Calculated properties

At the harmonic phonons in HSE06 (as a correction to r²SCAN's) level, Zn<sub>2</sub>SnSiN<sub>4</sub> (space group #82) (element: Sn) shows a root-mean-square displacement of Sn along one axis at 0 K by HSE06 of 0.0306 Å and a root-mean-square displacement of Sn along one axis at 298 K by HSE06 of 0.058 Å.